First-principles data

Q: What does r2SCAN give for Au₂BiAlO₄ (P3̄m1)?
A: The computed electronic band gap is 0.54 eV.